Computed values

formula & space group & method & result \\
\hline
Ru3 W1 & #59 & r2SCAN & interband ε2 (0.5 eV) 117; interband ε2 (0.75 eV) 63; interband ε2 (1 eV) 48; interband ε2 (1.25 eV) 44; interband ε2 (1.5 eV) 46; interband ε2 (2 eV) 35 \\
In2 Pt2 Zn1 & #164 & r2SCAN & plasma frequency 6.34 eV; rms Fermi velocity 10.1 ×10⁵ m/s; resistivity times mean free path 12.5 ×10⁻¹⁶ Ω m²; lowest plasma frequency 5.60 eV; highest plasma frequency 6.67 eV; resistivity times mean free path along best axis 11.4 ×10⁻¹⁶ Ω m² \\
Ba2Pt2Au & C2/c & r2SCAN & states at Fermi level with spin-orbit coupling 0.30 per eV per atom \\
Ba2 Nb1 O6 Ta1 & #225 & r2SCAN & permittivity at 633 nm (ε1) -0.68; permittivity at 633 nm (ε2) 0.83 \\
LiFeF5 & C2/c & r²SCAN+U & distance to the next valence band of its spin 0.00 eV \\
C$_{10}$H$_{10}$Cl$_4$I$_2$N$_2$O$_2$U & #12 & r²SCAN+rVV10 & mean Bader basin volume (N) 12.8 Å³; mean Bader basin volume (H) 5.1 Å³; mean Bader basin volume (U) 16.0 Å³; mean Bader basin volume (C) 10.6 Å³; mean Bader basin volume (O) 18.9 Å³; mean Bader basin volume (I) 45.5 Å³ \\
Cl2 I1 Nb1 O1 & #5 & r²SCAN+rVV10 shifted to the HSE06 gap & refractive index at 589 nm (perpendicular to the bc plane) 2.38; refractive index at 589 nm (along b) 2.72; refractive index at 589 nm (along c) 3.28 \\
Sr2Ag2IrO6 & C2/m & r2SCAN & largest spin moment within a sphere 1.09 μB \\